{"compound": "CuAlSnTe4", "space_group": "I-4", "method": "MACE-MPA-0 (machine-learned potential)", "lowest optical phonon frequency at Γ (imaginary shown as negative) [cm^-1]": 52.83}